{"formula": "Rb2AsF6", "sg": "Fm-3m", "xc": "DFT-r2SCAN", "E_f [eV/atom]": -2.59}
{"formula": "monoclinic Pd2Ag5", "sg": "C2/m", "xc": "DFT-r2SCAN", "E_f [eV/atom]": -0.07}
{"formula": "monoclinic Ag4Co2F9", "sg": "C2/c", "xc": "r²SCAN+U", "E_f [eV/atom]": -1.64}
{"formula": "monoclinic Fe2Sb3Te", "sg": "Pm", "xc": "DFT-r2SCAN", "E_f [eV/atom]": 0.03}
{"formula": "monoclinic SbF3", "sg": "C2/m", "xc": "r²SCAN+rVV10", "E_f [eV/atom]": -2.47, "measured": "SbF3 (Ama2): formation enthalpy -916 kJ/mol (298 K)"}
{"formula": "orthorhombic Y4GeSe2", "sg": "Cmcm", "xc": "r²SCAN+rVV10", "E_f [eV/atom]": -1.49}
{"formula": "tetragonal La2AgZn4In3", "sg": "P-4m2", "xc": "DFT-r2SCAN", "E_f [eV/atom]": -0.43}
{"formula": "orthorhombic Ba2MgPt2", "sg": "Immm", "xc": "DFT-r2SCAN", "E_f [eV/atom]": -0.73}
{"formula": "C3H3N3O2", "sg": "P21/c", "xc": "r²SCAN+rVV10", "E_f [eV/atom]": -0.13}
{"formula": "orthorhombic NaY(SeO3)2", "sg": "Pna21", "xc": "DFT-r2SCAN", "E_f [eV/atom]": -1.91}
{"formula": "monoclinic La2Y3In4", "sg": "P21/c", "xc": "DFT-r2SCAN", "E_f [eV/atom]": -0.64}
{"formula": "tetragonal Sr2MnRh3As4", "sg": "P-4m2", "xc": "DFT-r2SCAN", "E_f [eV/atom]": -0.82}
{"formula": "Y4ZnC2S", "sg": "P-6m2", "xc": "DFT-r2SCAN", "E_f [eV/atom]": -0.91}
{"formula": "trigonal Na3BrCl2", "sg": "P-3m1", "xc": "DFT-r2SCAN", "E_f [eV/atom]": -2.00}
{"formula": "Ti2Mn5AlB2", "sg": "P4/mbm", "xc": "DFT-r2SCAN", "E_f [eV/atom]": -0.38}
{"formula": "Y6Ni2S", "sg": "P21/c", "xc": "DFT-r2SCAN", "E_f [eV/atom]": -0.64}